DFT results

crystal, case, method, remark, net Si growth per cycle (100 °C) [atoms/nm²], net Ta growth per cycle (100 °C) [atoms/nm²]
"thermal ALD of TaSi2 on Si-terminated TaSi2(10-12) from TaI5, then SiHCl3, then H2", "doses: 10 Pa for 2 s then 100 Pa for 10 s then 100 Pa for 10 s, with 5 s purges", a mean-field microkinetic model on optB88-vdW//rev-vdW-DF2 (worse than guessing on published processes), "this model missed its lab check; growth from the precursor alone may be false; saturation is unsure, as dense layers rebuild the surface; no growth of TaSi2; that may be false, as this functional puts deposition too far uphill", 0.00, 0.00